Simulation summary

1. V<sub>4</sub>Mn<sub>2</sub>Ba<sub>3</sub>O<sub>14</sub>F<sub>2</sub> [#12], 600 K: r2SCAN+U frequency ω at which the normalized cumulative κ<sub>L</sub> reaches 50% 45 1/cm, frequency ω at which the normalized cumulative κ<sub>L</sub> reaches 90% 405 1/cm
2. ordered Ba<sub>0.5</sub>Sr<sub>0.5</sub>S [#166], 600 K: r2SCAN+rVV10 median heat-carrier MFP 20 nm, median phonon group velocity (heat-carrying modes) 2.2 km/s, median τ<sub>ph</sub> (heat carriers) 9.1 ps
3. In<sub>2</sub>FeO<sub>4</sub> [#141]: r2SCAN+U Fe-projected mean phonon frequency 169 1/cm, In-projected mean phonon frequency 178 1/cm, O-projected mean phonon frequency 419 1/cm
4. kyanite-type Al<sub>2</sub>GeO<sub>5</sub>, 300 K: r²SCAN frequency ω at which the normalized cumulative κ<sub>L</sub> of 100 nm grains reaches 50% 121 1/cm, frequency ω at which the normalized cumulative κ<sub>L</sub> of 100 nm grains reaches 90% 291 1/cm
5. GaTa<sub>2</sub>C MAX phase [#194]: r²SCAN superconducting pairing gap 0.10 meV, London penetration depth λ<sub>L</sub> 47 nm, coherence length in the superconducting state 820 nm, γ (with electron-phonon mass enhancement) 5.3 mJ/(K² mol of formula units), total density of states at E<sub>F</sub> (spin up + spin down) 0.39 per eV per atom, plasma frequency 5.0 eV
6. Ca2YBiO6 [R3]: r²SCAN computed lowest direct bandgap including spin-orbit interaction 2.99 eV
7. ullmannite-type IrBiSe: r²SCAN (remark: signs depend on the cell's orientation) SHG tensor component d<sub>14</sub> -94.9 pm/V
8. Co<sub>2</sub>VScSb<sub>2</sub> [#31], 600 K: r²SCAN cubic-to-harmonic force ratio in percent at classical thermal displacements 19, percentage of the inverse lifetime of heat-carrying phonons due to four-phonon collisions 7, percentage of κ<sub>lat</sub> carried by phonon coherences 5
9. monoclinic Cu2SiS3 [Cc], electrons: HSE06 + SOC thermoelectric power at 600 K and a carrier density of 1e+18 cm⁻³ -552 μV K⁻¹, thermoelectric power at 600 K and a carrier density of 1e+19 cm⁻³ -363 μV K⁻¹, thermoelectric power at 600 K and a carrier density of 1e+20 cm⁻³ -223 μV K⁻¹, thermoelectric power at 600 K and a carrier density of 1e+21 cm⁻³ -121 μV K⁻¹
10. ordered Hf<sub>0.25</sub>Zr<sub>0.75</sub>O<sub>2</sub> [#1]: r²SCAN slope of the VB edge energy vs. temperature at T = 300 K in a fixed cell 0.36 meV/K, ZPR_v at fixed lattice constants 259 meV, fixed-lattice ΔE<sub>VBM</sub>(300 K) 313 meV
11. SrAl4Sb2O12 [I4/m], at 600 K: r²SCAN median heat-carrier MFP 9.3 nm, median phonon group velocity (heat-carrying modes) 2.9 km/s, median τ<sub>ph</sub> (heat carriers) 3.4 ps
12. HfTi2N [Cmmm]: r²SCAN median phonon energy weighted by contribution to the resistivity at 77 K 17 meV